First-principles data

Formula  Space group  System  Theory  Remark  Specific surface energy [J m-2]
Ru2 Ta1  I4/mmm, tetragonal  (110) facet  DFT-r2SCAN  -  2.42
Ag4 Mg5 Pd6 Si16  F-43m, cubic  (111) facet  DFT-r2SCAN  -  0.88
Ag1 Co1 O2  P6_3/mmc, hexagonal  (10-10) facet, spin-unpolarized  r²SCAN+U  -  1.32
B6 Li1 Nb2  P6/mmm, hexagonal  (10-11) facet  r²SCAN+rVV10  -  2.88
Cd1 Cu2 S3 Se1 Si1  Pmn2_1, orthorhombic  (120) facet  DFT-r2SCAN  -  0.28
B20 RhSi  -  (110) facet  DFT-r2SCAN  -  1.63
Bi4MgTe7  P-3m1  (10-12) surface  DFT-r2SCAN  -  0.33
ilmenite-type NaNbO3  R-3, rhombohedral  (0001) facet  DFT-r2SCAN  -  0.45
Al1 In1 Sb2  P-4m2, tetragonal  (112) facet  r²SCAN+rVV10  -  0.64
Cu3 Ga1 Te4  I-42m, tetragonal  (112) facet  r²SCAN+rVV10  -  0.61
Cd2 H2 O6 S1  C2/c, monoclinic  (001) facet  DFT-r2SCAN  -  0.42
Bi2 Rb3 Tl3  Cmcm, orthorhombic  (110) facet  DFT-r2SCAN  -  0.20
Zr2GeTe  P63/mmc  (10-11) surface  r²SCAN+rVV10  -  1.46
Cs2 Mg1 S2  Ibam, orthorhombic  (130) facet  DFT-r2SCAN  -  0.21
langasite-type Ba3Ga3TaSi2O14  -  (02-21) facet  DFT-r2SCAN  may be polar  1.25
As1 Ga1 In1 P1  I2_12_12_1, orthorhombic  (102) facet  r²SCAN+rVV10  -  0.83
NaSrAs  P-62m  (20-21) surface  DFT-r2SCAN  -  0.71
ScMn6Ge6  P6/mmm  (20-21) surface  DFT-r2SCAN  -  1.51
Cs1 Ga1 S3  P2_1/c, monoclinic  (100) facet  DFT-r2SCAN  -  0.14
In1 Rh1 Sc4  F-43m, cubic  (100) facet  DFT-r2SCAN  -  1.43
Na3 O4 P1  Pmn2_1, orthorhombic  (110) facet  r²SCAN+rVV10  -  0.50
alpha-Sr2V2O7  P-1, triclinic  (010) facet  DFT-r2SCAN  -  0.44
GaGe3C3N  Pm  (010) surface  DFT-r2SCAN  -  2.35
Nb2SiC  P63/mmc  (10-12) surface  DFT-r2SCAN  -  2.40
Hf2 N4 Zr1  Pnma, orthorhombic  (301) facet  r²SCAN+rVV10  may be polar  2.14
Ge5 Te6  R-3m, rhombohedral  (0001) facet  DFT-r2SCAN  -  0.06
sodalite-type Ca4Al6O12Te  -  (211) facet  DFT-r2SCAN  -  1.36
Ag2MnGeTe4  I-42m  (116) surface  DFT-r2SCAN  perhaps lowered by a distortion  0.34
As4 Ge1 Hg2 Si1  I-4, tetragonal  (102) facet  DFT-PBEsol  -  0.53
Rb4 Te4 Zr1  P4_2/nmc, tetragonal  (210) facet  DFT-r2SCAN  -  0.15
Ag2 Bi2 Sr1  P4/nmm, tetragonal  (001) facet  DFT-PBEsol  -  0.55
Ti2BN  Cmcm  (010) surface  DFT-r2SCAN  -  2.01